compound	system	theory	remark	ΔEB(O 1s, initial state) with respect to the pristine-film O average [eV]
amorphous InGaZnO4 of low density (5.24 g/cm³)	O atom (neighbours Ga at 1.87 Å (which has 4 O), Zn at 1.90 Å (4 O), Zn at 1.91 Å (4 O)), defect-free, quenched sample 4	r²SCAN	not checked against measurements; a learned potential made the glass	-0.01